- Nb2Pd (I4/mcm): WC mean density of states in a window of roughly ±0.2 eV centred on EF 1.132 states/eV per atom
- YSc2Zn (P4/mmm), neutral Y-on-Zn antisite defect (YZn), 32 atoms per supercell, pure elements as reference: DFT-LDA (remark: doubtful: it includes the strain energy of another functional's geometry) formation energy E_f 1.22 eV
- SrO4Cl2 (Ccce), atomically thin sheet, 1-layer-thick film: r2SCAN+D3(BJ) VBM depth below vacuum 4.99 eV
- CdSbAsO5 (P-1): DFT (PBEsol) directionally averaged hole effective mass (harmonic mean) 1.735 m₀, 50th-percentile optical transition energy 6.775 eV
- AgAu2VSe4 (P-42m): HSE06 hybrid DFT directionally averaged hole effective mass (harmonic mean) 0.428 m₀
- (001)-oriented PdNi4Cu4 surface (I4/mmm), 3.5 Å thin film: HSEsol (remark: doubtful: the run may have ended in a false, metastable or unconverged electronic or spin state) work function 4.72 eV
- Ni2Ge (P63/mmc), Mo substituting for Ge, 1 in 12: DFT (PBEsol) unit-cell edge length a 3.992 Å, c-axis lattice parameter 5.001 Å, doped-site bond distance d_avg, averaged over the 11 nearest neighbours 2.509 Å, change in average atomic volume 0.726 %
- U3H2O10 (P-1), N-for-O substitution (NO) (site 5 of 5), 1 in every 20 substituted: LDA+U theoretical largest spacing between adjacent energy levels near the Fermi level 2.337 eV, theoretical HOMO-LUMO gap 0.277 eV
- AgCuAl2 (P3m1): r2SCAN meta-GGA unit-cell edge length a 2.852 Å, c-axis lattice parameter 8.573 Å
- beta-NiMn: r2SCAN meta-GGA net spin magnetisation per cell 76.31 Bohr magnetons, maximum spin magnetic moment on a single atom 3.855 Bohr magnetons
- CaY2Au2AgIn3 (Imm2): DFT (PBEsol) bulk modulus B0 79 GPa
- trirutile ZnTa2O6, Sb-for-Ta substitution (SbTa), 1 in every 8 substituted: HSE06 hybrid DFT theoretical largest spacing between adjacent energy levels near the Fermi level 4.312 eV, theoretical HOMO-LUMO gap 4.312 eV [experimental value: undoped ZnTa2O6 (Pbcn): band gap 4.36 eV]
- NaMg2InSe4 (Ama2): r2SCAN meta-GGA mean atomic volume 28.2 Å³ per atom
- BiSb3Te6 (Pm), atomically thin sheet, 1-layer-thick film: PBE0@PBE electron affinity (EA) 3.84 eV
- ZrW2Mo3N6 (P312): r2SCAN meta-GGA mean density of states in a window of roughly ±0.4 eV centred on EF 0.435 states/eV per atom
- YbRu2P2 (I4/mmm), neutral P-on-Ru antisite defect (PRu), 25 atoms per supercell, pure elements as reference: r2SCAN meta-GGA (remark: doubtful) formation energy E_f 3.40 eV